With HSE06, we obtain for ZrPb2O4 (space group Ccce) a computed energy gap of 3.40 eV. With Boltzmann equation in PET-MAD, on a structure that the potential relaxed and DFT didn't, we obtain for CuMg2InTe4 (space group I-42m) (temperature: 300) an average lattice thermal conductivity at room temperature from the Boltzmann transport equation with a machine-learned potential of 8.76 W/m-K, a BTE-calculated κ_latt in the direction of easiest heat flow at room temperature (ML interatomic potential) of 9.23 W/m-K, a phonon thermal conductivity κph in the direction where it is lowest, from the Boltzmann equation with an ML potential at room temperature of 7.82 W/m-K, a κL anisotropy (max/min) at room temperature from the phonon BTE with an ML potential of 1.18, a Tr(κL)/3 of the isotope-pure crystal at room temperature from the phonon Boltzmann equation with an ML interatomic potential of 8.97 W/m-K and a MLIP-predicted mean relative line width of the phonon modes at room temperature from the Peierls-Boltzmann equation of 1.10 %. With r2SCAN, we obtain for MoLiN2 (space group R3m) (remark: the magnetic order is undecided) a maximum atomic magnetic moment μ_max of 0.12 μB, a saturation magnetic polarisation Js of 0.10 T, an unsigned degree of spin polarisation at EF of 33 % and an energy of the lowest non-ferromagnetic order relative to the ferromagnetic state of 2 meV per magnetic atom. Calculations on a (100)-oriented Al4BaSe7 surface (space group Pc) with r2SCAN (remark: may be polar) yield a surface energy σ of 0.48 J/m^2. Calculations on Zr2N (space group R-3m) with rev-vdW-DF2 yield a net spin moment of 0.00 μB/atom. With r2SCAN, from the Fermi surface, we obtain for Zn3AsS2 (space group Imm2) an average plasma frequency of 2.71 eV. With r2SCAN+rVV10, we obtain for AlRuMgB6 (space group Pbam) a formation energy of -0.27 eV/atom. Calculations on KAsS2 (space group C2/c) with r2SCAN+rVV10 yield a shear modulus of elasticity of 8 GPa and an E of 20 GPa. With phonons alone in PBEsol, at 300 K, we obtain for Pd5MgTe2 (space group I4/mmm) an electron mean free path λ (300 K) of 5.0 nm. With r2SCAN, we obtain for Hf3ON3 (space group P4/mmm) a formation energy of -2.05 eV/atom. Calculations on Au5Si3 (space group P2/m) with r2SCAN yield a formation energy of 0.11 eV/atom. Calculations on MgBe3GeN4 (space group P3m1) with r2SCAN yield a net spin moment of 0.00 μB/atom. With r2SCAN, we obtain for Mn10Co2S7 (space group P-4m2) a bulk modulus B0 of 68 GPa. With r2SCAN+rVV10, we obtain for DyCsSb2Te5 (space group Pnma) an atomic volume of 37.3 A^3/atom. With r2SCAN, we obtain for Co2BeO4 (space group Fd-3m) a bulk modulus B0 of 247 GPa. With r2SCAN, we obtain for SiPN3 (space group Cc) an atomic volume of 11.2 A^3/atom. With r2SCAN, we obtain for Be11Co2 (space group I-43m) a net spin moment of 0.00 μB/atom. Calculations on Be2SiS4 (space group P21) with HSE06 yield a computed lowest direct bandgap of 3.73 eV. With Boltzmann equation in PET-MAD, on a structure that the potential relaxed and DFT didn't, with Sb's mass set to 180.9, we obtain for AlSbO4 (space group I41md) (temperature: 300, mass of: Sb, mass: 180.9) a relative coherence contribution to the lattice thermal conductivity at room temperature (BTE, machine-learned potential, mass of one element modified) of 1.86 %, a 4ph share of the total scattering rate of heat-carrying phonons at room temperature (phonon BTE with an ML potential, mass substitution on one element) of 2.1 %, a phonon mean free path at 50% cumulative lattice thermal conductivity at room temperature (BTE, machine-learning potential, one element's mass changed) of 85.8 nm, a κ_lat(300 K) along the a axis from the BTE with MLIP force constants and mass substitution on one element of 21.97 W/m-K, a lattice thermal conductivity along the b axis at room temperature from the Boltzmann transport equation using a machine-learning potential with the atomic mass of one element changed of 21.97 W/m-K and a phonon thermal conductivity in the c direction at room temperature from the Boltzmann transport equation using a machine-learned interatomic potential, with one element's mass altered of 30.32 W/m-K. With r2SCAN, we obtain for TiN (space group P63/mmc) (non-spin-polarized) a formation energy of -1.88 eV/atom. As measured, TiN (NaCl type, Fm-3m) has a formation enthalpy of -336 kJ/mol (298 K). Calculations on beta-Mo2HfO8 with r2SCAN yield a LTC in the direction of easiest heat flow at room temperature from the phonon Boltzmann equation at the r2SCAN level of 3.01 W/m-K and a ratio of lattice thermal conductivity to coefficient of linear thermal expansion at room temperature (r2SCAN) of 0.37 MW/m. Calculations on Bi2O3 (space group R-3c) with DD-r2SCANH with spin-orbit coupling yield a DD-r2SCANH minimum direct gap minus fundamental gap of 0.44 eV. With r2SCAN+U, we obtain for VCrO4 (space group P2/c) a net spin moment of 0.00 μB/atom. Calculations on Ni6CrO8 (space group Cmmm) with r2SCAN+U+rVV10 yield a formation energy of -1.36 eV/atom. Calculations on In4PH4I5 (space group P2) with r2SCAN+rVV10 yield an atomic volume of 28.1 A^3/atom. With r2SCAN, we obtain for a (100)-oriented Al3Ru6Fe2Li surface (space group Immm) a work function φ of 4.67 eV. With HSE06, we obtain for CdBe4Te5 (space group I-4) a computed energy gap of 2.86 eV. Calculations on Zn2CuCa (space group Cmcm) with r2SCAN yield a ρ(300 K) for 8 nm × 8 nm wire from r2SCAN of 18.8 μΩ cm. With r2SCAN, we obtain for Cu2ThP2 (space group P-3m1) a net spin moment of 0.00 μB/atom. Calculations on SnGe2Te3 (space group Cm) with perturbation theory (r2SCAN) yield an electronic dielectric constant supplied to AMSET of 39.1. With PBEsol, we obtain for the (10-10) surface of Ni6Si2B (space group P-62m) (no spin) a work function φ of 5.05 eV. With r2SCAN+U, we obtain for a (101)-oriented V3Nb3O8 surface (space group P2/m) a surface energy σ of 1.85 J/m^2.